At the HSE06 hybrid DFT level, a Si vacancy with added 3 H near the interface of pseudomorphic Si0.75Ge0.25 on Si(001) (3.4 angstroms inside the Si0.75Ge0.25 from interface 1) (remark: one site in one model; not checked against measurements) shows a binding energy (positive if bound) relative to 3 separate atoms of interstitial H 8.3 Å into the Si0.75Ge0.25 (Fermi level at mid-gap of Si0.75Ge0.25) of 6.50 eV and a binding energy (positive if bound) relative to 3 separate atoms of interstitial H 8.3 Å into the Si0.75Ge0.25 (Fermi level at the CBM of Si0.75Ge0.25) of 4.51 eV.